First-principles data

Within DFT-r2SCAN, Ba2Zn2Al3 [C2/m] is found to have an electrons per atom (filled shells, Ba 5p) of 6.0, a band centre from the Fermi level (filled shells, Ba 5p) of -13.94 eV, an electrons per atom (filled shells, Zn 3d) of 10, a band centre from the Fermi level (filled shells, Zn 3d) of -7.51 eV, an electrons per atom (filled shells, Al 3p) of 3.0 and a band centre from the Fermi level (filled shells, Al 3p) of -2.37 eV. Ac3Al2MoO9 [P-3m1] was studied in r²SCAN+U, where its electrons per atom (filled shells, Mo 4d) equals 4.0, its band centre from the valence band top (filled shells, Mo 4d) equals -3.11 eV, its electrons per atom (filled shells, O 2p) equals 4.9 and its band centre from the valence band top (filled shells, O 2p) equals -3.86 eV. Zr3Mn2Al6 [Pmmn] was studied in DFT-r2SCAN, where its electrons per atom (filled shells, Zr 4d) equals 3.2, its band centre from the Fermi level (filled shells, Zr 4d) equals -1.82 eV, its electrons per atom (filled shells, Mn 3d) equals 5.7, its band centre from the Fermi level (filled shells, Mn 3d) equals -2.70 eV, its electrons per atom (filled shells, Al 3p) equals 2.3 and its band centre from the Fermi level (filled shells, Al 3p) equals -3.04 eV. Within DFT-r2SCAN, Sr3Ga3N5 [P-1] is found to have an electrons per atom (filled shells, Ga 4s) of 0.8, a band centre from the valence band top (filled shells, Ga 4s) of -7.24 eV, an electrons per atom (filled shells, Ga 4p) of 1.1, a band centre from the valence band top (filled shells, Ga 4p) of -3.37 eV, an electrons per atom (filled shells, N 2p) of 4.5 and a band centre from the valence band top (filled shells, N 2p) of -1.82 eV.